First-principles data

At the r2SCAN+rVV10 level, a rearranged form of bare C54-TiSi2(001), after adsorbing 3.8 Cl per nm² (1.57 nm² surface cell) (remark: a rebuilt layer, which a real surface needn't reach; from a provisional projection) shows a Cl-Ti ICOHP (avg.), added Cl attached to 1 Ti of -4.62 eV and a ⟨ICOBI⟩(Cl–Ti), added Cl, CN_Ti = 1 of 0.88.
According to HSE06-D3(BJ)//r2SCAN+rVV10, the reaction Hf(CH3COO)2* + CH3COOH(g) → Hf(CH3COO)3* + H* (on O) at a top Hf atom (originally bonded to 5 O) on amorphous HfO2 at zero adsorbate coverage (1.19 nm² surface cell) (remark: not checked against measurements; a state may be metastable; one patch of a glass that a learned potential made) has a ligand-uptake reaction energy of -1.00 eV.
At the r2SCAN level, interstitial H in amorphous In-Ga-Zn oxide (In:Ga:Zn = 1:3:2) (charge +1, as a hydroxyl whose O is bonded to Ga at 1.85 Å, Zn at 2.12 Å, with the next O 2.35 Å from H) (remark: a learned potential made the glass; this method's wavenumbers just missed their lab check) shows a harmonic ν(O-H) of 3694 1/cm, an O-H bond length of 0.968 angstrom and a Bader charge of the hydrogen atom of 0.60 e.
At the LAK ΔSCF on r2SCAN geometries level, an O atom (neighbours Zn at 1.87 Å (which has 4 O), In at 2.03 Å (4 O), In at 2.05 Å (5 O); 2.51 Å from the defect) at an O vacancy holding one H (charge +1; as H on metal; the missing O was bonded to 3 In; nearest metals In at 2.2 Å, In at 2.2 Å, In at 3.0 Å, Zn at 3.2 Å and In at 3.7 Å) in amorphous InGaZnO4 of low density (4.75 g/cm³) (remark: not checked against measurements; a learned potential made the glass; without the cell's charged background, about 0.2 eV higher per unit of positive charge) shows an O 1s binding energy relative to the average for oxygen in the defect-free film of -0.08 eV.
At the r2SCAN ΔSCF on r2SCAN+rVV10 geometries level, a surface Si atom (bonded to 3 Si, and to O of the adsorbate; 0.3 Å below the adsorbate-free surface's top heavy atom; one of 2 alike) beside reacted H2O2 (split into 2 × OH (on Si)) on bare Si(100), with buckled dimers (p(2×2)) (coverage 0.85 per nm²) (remark: other products may be lower) shows a Si 2p3/2 core-electron binding energy (CEBE) from the adsorbate-free substrate's vacuum level on a scale anchored to one measured line of 104.93 eV, a ΔEB(Si 2p3/2) relative to the substrate line of 0.69 eV, a Si 2p3/2 initial-state shift vs. the substrate line of 0.30 eV and a final-state component of the Si 2p3/2 CLS (referenced to the substrate line) of 0.39 eV.
At the PBE0-D3(BJ) on r2SCAN+rVV10 geometries level, one triplet O2 molecule in SiO2 (amorphous, low density) (remark: not checked against measurements; the glass is a bond-switching model; the search can miss sites where the gas takes an electron or reacts; in some cells the top is approximate, as no saddle converged, or what the saddle joins is unconfirmed) shows an energy barrier for permeation from the gas phase to the highest saddle point on the most favourable path through the glass, median across 5 simulation cells of -0.14 eV and an energy barrier for diffusion along the easiest path through the glass (highest point minus lowest-energy site, median of 5 supercells) of 0.09 eV.
At the ωB97M-V//ωB97X-D3(BJ) level, gaseous PO2I (name: iododioxophosphorus) shows an energy of the relaxed cation relative to the cation at the neutral geometry of -0.20 eV and an anion energy change on optimisation from the neutral molecule's geometry of -1.32 eV.
According to r2SCAN, Co substituting for Hf (Co_Hf) in hafnium zirconate [No. 7] (total magnetic moment 4 μB for q = +1 and 5 μB for q = 0, metastable configuration at q = +1) (remark: the same atoms are lower as another defect; may be a broken-symmetry spin state; a lower electronic state was found; the spin is unsure; from an extrapolated curve; such values missed their lab check) has a Franck–Condon shift dFC in charge state +1, from the geometry of charge state 0 of 0.67 eV and a HR factor, q = +1, starting at the q = 0 geometry of 19.
At the r2SCAN+rVV10 level, a free-standing (011) film of 4 cation layers cut from polar orthorhombic (Pca21) ZrO2 (polar axis c, bare, faces named by its polarization as cut) (remark: not checked against measurements; the film left that phase as it relaxed, and what it became depends on the search) shows an avg. O bond length (O CN = 3, positive polar face) of 2.15 angstrom and a mean Bader charge of 3-coordinate oxygen at the positively polarised face of -1.31 e.
According to r2SCAN+rVV10, a proton bound to O at the 180° domain wall on (100) in polar orthorhombic (Pca21) ZrO2 (with the tetragonal pattern kept and the polar layers in register, charge +1, defect at (0.25, 0.75, 0.25) of the non-polar parent's cell, 3-fold O site, one defect per 51 Å² of wall, wall moving with oxygen staying in its cation tetrahedron) (remark: not checked against measurements; depends on the cell's width) has an activation energy for motion of an equal area of pristine domain wall of 0.171 eV.
According to r2SCAN+rVV10, the reaction C2H5* → C2H5(g) (desorption of a radical) at a surface As atom on otherwise clean GaAs(001)-β2(2×4) (a neighbouring As bears nothing, the dimer is a top one, 2.55 nm² cell) (remark: not checked against measurements) has an energy change on desorption of 1.34 eV.
According to r2SCAN on PBEsol geometries, C atoms randomly occupying interstitial sites in nickel monosilicide [No. 62] (concentration of 6.2 per 100 lattice sites, starting from the MLIP-selected site) (remark: the interstitials may not be on their most stable site; many defects may have changed form on relaxing; a cell changed shape, which a film might not allow) has a Fermi-level DOS per atom of 0.30 states/(eV atom).
At the TASK on r2SCAN+rVV10 geometries level, a shorted capacitor of tetragonal (P4mm) BaTiO3 (001) between Ir(001) electrodes (17 cation planes thick, ending in BaO, fcc Ir strained to fit the film, abrupt single-domain model) (remark: the same calculation in r2SCAN+rVV10 missed its lab check; carriers spilled into the film in r2SCAN+rVV10, so barriers and fields reflect a pinned band edge, not the interface; includes any change in the interface's bonding) shows a change in electron barrier height on polarisation reversal (pointing away from the electrode minus towards it) of -1.25 eV.
At the transition-state theory on r2SCAN+rVV10 (no better than guessing on published processes) level, the initial uptake of pentakis(dimethylamido)tantalum with no inhibitor on bare Ru(0001) versus amorphous SiO2 with 4.1 OH per nm² (precursor at 10 Pa) (remark: this method missed its lab check on sticking probabilities; first steps on ideal surfaces, not a film's selectivity; one patch of a glass that a learned potential made; the slab has a lower form; this approach missed its lab check on selectivity; uptake on Ru(0001) may be too high) shows a base-10 logarithm of the uptake rate on Ru(0001) relative to SiO2 at 150 °C of 0.0, a base-10 logarithm of the uptake rate on Ru(0001) relative to SiO2 at 250 °C of 0.0 and a base-10 logarithm of the uptake rate on Ru(0001) relative to SiO2 at 350 °C of 0.0.
According to r2SCAN + transition-state theory, V_O in amorphous In-Ga-Zn-O (In:Ga:Zn = 4:1:1 at. ratio) (independent structural model 4 with 174 atoms) (remark: a learned potential made the glass; not checked against measurements; corrected for the glass's own relaxation) has a log10 of the defect diffusion coefficient in cm²/s for charge state +2 at 100 °C of -16.8, a log10 of the defect diffusion coefficient in cm²/s for charge state +2 at 200 °C of -13.4, a log10 of the defect diffusion coefficient in cm²/s for charge state +2 at 300 °C of -11.2 and a log10 of the defect diffusion coefficient in cm²/s for charge state +2 at 400 °C of -9.7.
According to RPBE//rev-vdW-DF2, the dissociation of adsorbed C6H6 into adsorbed cyclo[CCHCHCHCHCH] and adsorbed H on Mo(321) (remark: not checked against measurements) has a surface reaction energy ΔE, each adsorbate in its own cell of -0.01 eV.
At the rev-vdW-DF2 level, the band of the Ge-H stretch of GeH bonded to three Ge (2 modes per cell) at the reacting site after the step SiH3CH3(g) → SiH2CH3* + H* (at two bonded surface atoms (bare Ge and bare Ge)) on Ge(110) slab with H atoms on the remaining surface sites (cell area 1.4 nm²) (remark: the product may have lower forms) shows a bond length averaged over the stretching bonds of 1.561 angstrom.
At the r2SCAN level, a substitutional H on an O site in amorphous indium zinc oxide (In/Zn = 1/5) (site mean) (remark: a learned potential made the glass; not checked against measurements; the RPA puts such levels lower in energy; leaves out sites that trap nothing, so probably too deep for the whole film; some of its traps are shallow in r2SCAN, and may ionise in a larger cell) shows a trap depth Ec − Et (−/+) of -1.04 eV and an EC − ε(+1/-1) after any downhill hop in each charge state of -1.08 eV.
According to ωB97X-D3(BJ), the vapor-phase oxidative addition (OA) step CuCl + NH3 → CuH(NH2)Cl has a ΔS‡(298 K, 1 bar) from separated reactants on the triplet surface of -115.4 J/(mol K) and a ΔZPVE from separated reactants to the transition state on the triplet PES of -13.7 kJ/mol.
At the HSE06 level, an O vacancy near the interface of amorphous Al2O3 on amorphous InGaZnO4 (5.1 Å into the amorphous Al2O3 from interface 1) (remark: one site in one model; one charge is only metastable; this method missed its lab check) shows a +1/0 CTL referenced to the VBM of amorphous InGaZnO4 of 3.32 eV.
At the B2GP-PLYP-D3(BJ)//ωB97X-D3(BJ) level, gaseous NSi2H6 (name: disilylaminyl radical) (remark: not checked against measurements) shows a vertical ionization potential of 9.82 eV, an adiabatic IP (cation undergoes rearrangement) of 5.69 eV, a vertical EA of 2.43 eV and an anion vertical detachment energy of 3.44 eV.
At the transition-state theory on rev-vdW-DF2//r2SCAN+rVV10 level, the reaction O-H* + Mo(NMe2)4 → O-Mo(NMe2)3* + HNMe2 (Mo(NMe2)4 = tetrakis(dimethylamido)molybdenum) at a full inhibitor layer of (dimethylamino)trimethylsilane (bound by SiMe3(NMe2) + H* → SiC3H9* + C2H7N; 2.7 per nm²) on non-crystalline Al2O3 with 7.2 surface OH groups per square nanometer (1.11 nm² slab cell, gas phase at 10 Pa) (remark: not checked against measurements; one patch of a glass that a learned potential made; the slab has a lower form; with estimated vibrations) shows a log10 k_fwd (k_fwd in s⁻¹, adsorbed reactant) at 250 °C of -15.8.
According to rev-vdW-DF2//r2SCAN+rVV10, the reaction [S]* + Ta(NtBu)(NMe2)3 → NMe2* + [S]Ta(NtBu)(NMe2)2 (Ta(NtBu)(NMe2)3 = (tert-butylimido)tris(dimethylamido)tantalum) at a full inhibitor layer of butanethiol (bound by BuSH → C4H9* + S* + ½ H2; 2.7 per nm²), less one molecule per cell, on clean tungsten (110) surface (1.48 nm² supercell) (remark: not checked against measurements) has a saddle-point energy relative to the isolated reactants of -0.33 eV, an activation energy from the adsorbed state of 0.44 eV and an energy of the separated products relative to the separated reactants of 2.63 eV.
At the r2SCAN + Landauer transport level, Zn solute at the (11-22)[1-100] STGB in hcp Ru (on Ru sites, solute coverage 4.23 atoms/nm²) (remark: this method missed its lab check on pure metals' clean boundaries; may not be converged) shows an additional specific resistance due to the solute of 0.235 fΩ m², a RA product of 0.627 fΩ m², a mean electron reflection probability of 51.3 % and a Landauer conductance divided by cross-sectional area of 0.8181 ×10¹⁵ S/m².
At the rev-vdW-DF2 level, the Cu_Rh defect 3.7 Å below the Rh(100) surface shows a vertical position of Cu above the clean surface's outermost atoms of -3.75 angstrom, an off-center displacement of Cu of 0.02 angstrom, a closest copper–rhodium contact distance of 2.69 angstrom, a Bader effective charge of Cu of 0.20 e and a greatest distance moved by a host atom of 0.02 angstrom.
At the r2SCAN level, H in an interstitial position (H_i) in Ti2AlC [No. 194] (at 1 bar H2, assuming no compound formation) (remark: not checked against measurements; beyond the dilute limit, so only a formal value) shows a base-10 logarithm of the solid solubility of hydrogen at 100 °C in atoms per matrix atom of -0.3 and a base-10 logarithm of the solid solubility of hydrogen at 400 °C in atoms per matrix atom of -1.8.
According to LAK, filled skutterudite LaPt4Ge12 (r2SCAN-relaxed structure) has a product of bulk resistivity and electron mean free path, ρ₀λ, for constant mean free path of 17.2 ×10⁻¹⁶ Ω m².
According to TASK on r2SCAN geometries, GaAs (F-43m) with Bi on 3.12% of the As sites (6.9×10²⁰ cm⁻³) (periodic array of neutral dopants, at the undoped r2SCAN lattice, no spin-orbit coupling) (remark: not checked against measurements) has an energy shift of the top of the valence band on doping, with the cores of the host atoms lined up of 0.093 eV, a remaining spectral weight at the top of the valence band of 94 %, a Bi contribution to the valence band maximum of 7.1 %, an EC(doped) − EC(undoped) with the host cores aligned of 0.001 eV, a Bloch character retained by the conduction band edge of 94 % and a Bi-projected weight of the conduction-band edge of 0.5 %.
At the r2SCAN on HSE06 geometries level, antisite N on the Si sublattice (N_Si) in β-trisilicon tetranitride (charge 0, spin 1/2, about C1 symmetry, nucleus: Si with 4 N at 1.71 to 1.77 Å, 2.63 Å from the atom with the most spin) shows a net spin within the atom's Voronoi cell of 0.015 electrons.
At the r2SCAN-D4//ωB97X-D3(BJ) level, the gas-phase reaction MoCl5 + cyclo[OSiH2OSiH2OSiH2] → Mo(OSiH2OSiH2OSiH2Cl)Cl4 (second reactant: a molecular model of a siloxane ring of three Si; surface modeled: silica) (remark: not checked against measurements) shows a 298 K activation enthalpy for the doublet channel measured from the separated-reactant asymptote of 50.3 kJ/mol.
At the PBEsol + Boltzmann transport with a constant relaxation time level, CoB [Pnma] (r2SCAN structure, axes b < c < a) (remark: the same calculation in r2SCAN missed its lab check on Hall coefficients for a constant mean free path; it has a gap, or nearly one, in some functional, so may be no metal) shows a weak-field ordinary Hall coefficient at 295 K with the magnetic field along the a axis of -39.0 ×10⁻¹⁰ m³/C, a low-field ordinary Hall constant at 295 K for a field applied along the b direction (positive if hole-like) of -103 ×10⁻¹⁰ m³/C, an initial slope dρ_H/dB of the ordinary Hall resistivity at 295 K for B ∥ c (negative if electron-like) of -13.2 ×10⁻¹⁰ m³/C and a low-field ordinary Hall constant at 295 K, averaged over field directions (positive if hole-like) of -51.8 ×10⁻¹⁰ m³/C.
According to r2SCAN-D4/SMD//B3LYP-D4, the aqueous cleavage of the Hf-N bond of Hf(OH)3-NH2 (a cluster model of the oxidised surface of a nitride of Hf) by acid hydrolysis with H3O⁺ (3 further explicit waters, etchant at 1 mol/L, hydrolysis) (remark: this method missed its lab check; includes the metal's uptake of water; the metal may hold too few waters) has a Gibbs free energy of the reactant complex relative to the separated reactants at 25 °C of -135.2 kJ/mol, a transition-state Gibbs energy with respect to the separated reactants (Hf–N scission, 25 °C) of -89.1 kJ/mol and a free energy of the product complex with respect to the isolated reactants at 25 °C of -132.7 kJ/mol.